First-principles data

TaZr2Ba3O9 (P-3m1, No. 164) by PBEsol → density of states within about 0.4 eV of the Fermi energy 0.181 states/eV per atom
Ir6RuCr (P4/mmm, No. 123), silver on the iridium site (site 1 of 2), 1 in every 24 substituted by r²SCAN → density of states within about 0.4 eV of the Fermi energy 0.887 states/eV per atom, spin polarization ratio near the Fermi energy 7.03 %, net magnetic moment of the simulation cell (spin only) 9.257 Bohr magnetons, maximum spin magnetic moment on a single atom 2.719 Bohr magnetons
MoTi7CN3 (Cm, No. 8) by LDA → density of states within about 0.4 eV of the Fermi energy 0.505 states/eV per atom
tantalum disilicide (P3_212, No. 153), magnesium on the silicon site, 1 in every 18 substituted by LDA → density of states within about 0.4 eV of the Fermi energy 0.289 states/eV per atom
GaZnAuTi (Pmmm, No. 47), copper on the zinc site, 1 in every 8 substituted by BEEF-vdW → density of states within about 0.4 eV of the Fermi energy 0.652 states/eV per atom
Pd3RhCa2Ge4 (P-4m2, No. 115), neutral interstitial rhodium, calculated in a cell of 40 atoms by OFR2 → density of states within about 0.4 eV of the Fermi energy 0.455 states/eV per atom
ZnSc2Y (P4/mmm, No. 123), gallium on the zinc site, 1 in every 8 substituted by SG4 → density of states within about 0.4 eV of the Fermi energy 1.271 states/eV per atom
Cu3Si2 (R-3m, No. 166), neutral silicon-on-copper antisite (next to 6 Cu and 6 Si), calculated in a cell of 35 atoms by PBEsol → density of states within about 0.4 eV of the Fermi energy 0.277 states/eV per atom
ZrAu6Ag (C2/m), neutral Au vacancy (next to 1 Ag, 8 Au and 3 Zr), 32-atom cell by r²SCAN → density of states within about 0.4 eV of the Fermi energy 0.391 states/eV per atom
GaV2C MAX phase, yttrium on the vanadium site, 25% Y substitution by PBEsol (remark: doubtful: the average over energy may be far from the value at the Fermi level itself, and can even change the other way) → density of states within about 0.4 eV of the Fermi energy 0.562 states/eV per atom
Al4La3Si6 (P-3m1, No. 164) by r2SCAN+SOC → density of states within about 0.4 eV of the Fermi energy 0.329 states/eV per atom
NbRu2Ni (P4/mmm), Ta substituting for Nb, 1 in 8 by optPBE-vdW → density of states within about 0.4 eV of the Fermi energy 0.851 states/eV per atom
WNbO4 (I4_1md, No. 109), neutral tungsten-on-niobium antisite, calculated in a cell of 36 atoms by HSE06 → density of states within about 0.4 eV of the Fermi energy 0.253 states/eV per atom
Ni2Cu2Ca3As4 (P-3m1, No. 164) by BEEF-vdW → density of states within about 0.4 eV of the Fermi energy 0.386 states/eV per atom
Co7Hf4Ge6 (Im-3m, No. 229), antimony on the cobalt site (6-fold site), 1 in every 14 substituted by HSE06 → density of states within about 0.4 eV of the Fermi energy 0.497 states/eV per atom
CoYC (P4_2/mmc, No. 131), boron on the carbon site, 1 in every 8 substituted by HSEsol → density of states within about 0.4 eV of the Fermi energy 0.219 states/eV per atom, spin polarization ratio near the Fermi energy 19.80 %, net magnetic moment of the simulation cell (spin only) 13.02 Bohr magnetons, maximum spin magnetic moment on a single atom 1.883 Bohr magnetons
alpha-iron disilicide by HSEsol → density of states within about 0.4 eV of the Fermi energy 0.268 states/eV per atom
enargite-type Cu3SbS4, mercury on the copper site (site 1 of 2), 1 in every 12 substituted by PBEsol → density of states within about 0.4 eV of the Fermi energy 0.363 states/eV per atom
Ag3TeS3 (P21/m) by r2SCAN+SOC → density of states within about 0.4 eV of the Fermi energy 0.207 states/eV per atom
D024 TiPd3 (P63/mmc), As substituting for Ti (site 2 of 2), 25% As by WC → density of states within about 0.4 eV of the Fermi energy 0.536 states/eV per atom
SrNb6Sn6 (P6/mmm), neutral Sr-on-Sn antisite (site 3 of 3), 26-atom cell by optB88-vdW → density of states within about 0.4 eV of the Fermi energy 0.607 states/eV per atom
InBi (P4/nmm) by PBEsol → density of states within about 0.4 eV of the Fermi energy 0.357 states/eV per atom
BaCaGa2Si2 (P63/mmc), neutral Ca vacancy, 36-atom cell by PBEsol → density of states within about 0.4 eV of the Fermi energy 0.338 states/eV per atom
Au5InSb2 (P2_1/m, No. 11) by HSE06 → density of states within about 0.4 eV of the Fermi energy 0.294 states/eV per atom